[MACE-MPA-0 (machine-learned potential)] FeZrBC [No. 129] (remark: not the ground state): bulk modulus = 185 GPa
[DFT (PBEsol)] InCuPdZr [No. 216]: bulk modulus = 145 GPa
[DFT (PBEsol)] Co₂TaMg [No. 225]: bulk modulus = 181 GPa
[MACE-MPA-0 (machine-learned potential)] RuCr₃Nb₂Mn₂ [No. 47]: bulk modulus = 205 GPa
[MACE-MPA-0 (machine-learned potential)] Ni₂Pt₃Ir₂ [No. 160]: bulk modulus = 269 GPa
[MACE-MPA-0 (machine-learned potential)] In₁₁Hf₅ [No. 99]: bulk modulus = 84 GPa
[PET-OMat-S (machine-learned potential)] Al₂NiIr₂MnTi₂ [No. 115]: bulk modulus = 199 GPa
[MACE-MPA-0 (machine-learned potential)] cadmium zirconate [No. 62], on the lattice of CaZrO3: bulk modulus = 151 GPa
[DFT (r2SCAN)] Pd₄Co₄Mn [No. 139]: bulk modulus = 173 GPa
[EAM (force field)] Pd₅Fe [No. 155]: bulk modulus = 194 GPa
[DFT (r2SCAN)] ZrPbN₂ [No. 166]: bulk modulus = 158 GPa
[hybrid DFT (HSE06)] Mo₃Ru₅ [No. 123], on the lattice of W5Mo3: bulk modulus = 179 GPa